Computed values

HfTiNi2Si2 in R3m by r2SCAN meta-GGA → lattice constant a 3.991 Å, lattice constant c 19.63 Å
Hf3S2Te4 in P3m1, no. 156 by r2SCAN+D3(BJ) → lattice constant a 3.853 Å, lattice constant c 19.53 Å
La2Pd4GaAl3 in C222 by r2SCAN meta-GGA → lattice constant a 6.051 Å, lattice constant b 6.578 Å, lattice constant c 9.895 Å
Al3As2Sb in Pmn21 by r2SCAN meta-GGA → lattice constant a 4.133 Å, lattice constant b 12.44 Å, lattice constant c 5.818 Å
Sr2Rh5Sb4 in Fmmm, no. 69, Sn atom occupying a Sb lattice site (Sn_Sb), 1 in 12 by r2SCAN meta-GGA → lattice constant a 5.915 Å, lattice constant b 10.55 Å, lattice constant c 15.58 Å, mean distance from the doped site to its 5 nearest neighbours 2.645 Å, change in volume per atom -0.056 %
TiNb2Mo3 in Cmm2, no. 35 by r2SCAN meta-GGA → lattice constant a 3.194 Å, lattice constant b 4.541 Å, lattice constant c 13.67 Å
Cd2Hg5Te7 in I-4m2, no. 119 by r2SCAN meta-GGA → lattice constant a 4.658 Å, lattice constant c 45.76 Å
Ta2NbSiC4 in P3m1, no. 156, Ge atom occupying a C lattice site (Ge_C) (next to 1 Nb and 3 Ta), 1 in 16 by r2SCAN meta-GGA → lattice constant a 3.292 Å, lattice constant c 11.46 Å, mean distance from the doped site to its 4 nearest neighbours 2.543 Å, change in volume per atom 1.994 %